Simulation summary

| Formula | Space group | System | Functional | Remark | Surface energy σ [J/m^2] |
|---|---|---|---|---|---|
| trigonal CaTiTeO<sub>6</sub> (0001) | #149 | - | r2SCAN | - | 0.9 |
| Be2InGa3Sn2As8 | P-4 | (102) surface | r2SCAN | - | 0.8 |
| tetragonal Ti<sub>2</sub>MoCu (110) | #123 | - | r2SCAN | - | 2.2 |
| Ga4(O2)F10 | C2/m | (110) surface | r²SCAN+rVV10 | - | 0.5 |
| Cs5CuNi2Al2O10 | P1 | (110) surface | r2SCAN | may be polar | 0.5 |
| trigonal K<sub>3</sub>Na<sub>4</sub>Mn<sub>12</sub>Ga<sub>4</sub>As<sub>12</sub>Te<sub>4</sub> (10-10) | #164 | - | r2SCAN | - | 0.5 |
| Ca3Lu2Ta2Mo3O20 | C2/c | (010) surface | r2SCAN | - | 0.5 |
| cubic Cs<sub>2</sub>HgCdF<sub>6</sub> (100) | #225 | - | PBEsol | - | 0.3 |
| orthorhombic Cs<sub>2</sub>BaIr (001) | #63 | - | r²SCAN+rVV10 | - | 0.2 |
| GeAs | R3m | (0001) surface | r2SCAN | - | 0.0 |
| tetragonal NiTa<sub>2</sub>O<sub>6</sub> (111) | #136 | - | r²SCAN+U | - | 1.4 |
| La2BeSiO6 | Fm-3m | (210) surface | r2SCAN | - | 0.9 |
| Cs3AsTe3 | P21/m | (001) surface | r²SCAN+rVV10 | - | 0.2 |
| tetragonal Co<sub>7</sub>Ni<sub>8</sub>Ga (211) | #123 | - | r2SCAN | - | 2.4 |
| triclinic Rh<sub>3</sub>IrS<sub>6</sub> (010) | #2 | - | r²SCAN+rVV10 | - | 1.6 |
| hexagonal V<sub>5</sub>MoN<sub>6</sub> (11-20) | #189 | - | r2SCAN | - | 3.1 |
| rhombohedral ZnAlAsSe (01-18) | #160 | - | r²SCAN+rVV10 | - | 0.8 |
| orthorhombic YNiAl<sub>2</sub> (130) | #63 | no spin | r2SCAN | - | 1.6 |
| orthorhombic SrLaGa<sub>3</sub>O<sub>7</sub> (311) | #35 | - | r2SCAN | - | 1.1 |
| tetragonal KSn<sub>2</sub>Br<sub>5</sub> (110) | #140 | - | r²SCAN+rVV10 | - | 0.2 |
| NaPb2LaSnSe5 | P1 | (120) surface | r2SCAN | - | 0.3 |
| tetragonal Ge<sub>3</sub>SiS<sub>8</sub> (102) | #115 | - | r²SCAN+rVV10 | - | 0.6 |
| tetragonal MgAl<sub>2</sub>GeN<sub>4</sub> (102) | #121 | - | r2SCAN | - | 2.3 |
| rhombohedral ScHfC<sub>2</sub> (10-14) | #166 | - | PBEsol | - | 1.8 |
| cubic PaRu<sub>3</sub>C (310) | #221 | - | r²SCAN+rVV10 | - | 2.4 |
| orthorhombic Bi<sub>2</sub>O<sub>3</sub> (210) | #61 | - | PBEsol | - | 0.2 |
| Cs2LiAs7 | R3m | (20-25) surface | r²SCAN+rVV10 | perhaps lowered by a distortion | 0.2 |
| Mo2Tc | P-3m1 | (11-20) surface | r²SCAN+rVV10 | - | 3.2 |
| chalcopyrite CuGaTe<sub>2</sub> (110) | - | - | r²SCAN+rVV10 | - | 0.5 |
| tetragonal NiCu<sub>2</sub>Al<sub>6</sub> (100) | #139 | no spin | r2SCAN | - | 1.5 |
| Cs2Al2OSe3 | P-1 | (110) surface | r2SCAN | - | 0.1 |
| trigonal Cu<sub>2</sub>AgSi<sub>3</sub>P<sub>3</sub>S<sub>3</sub> (21-30) | #157 | - | r2SCAN | may be polar | 0.7 |